We ran r2SCAN meta-GGA on rhombohedral Al4F15Rh in R-3c, No. 167 and found that its V/N is 11 A^3/atom.

We ran r²SCAN+rVV10 on rhombohedral NNb2Se2 in R-3m, No. 166 and found that its V/N is 17 A^3/atom.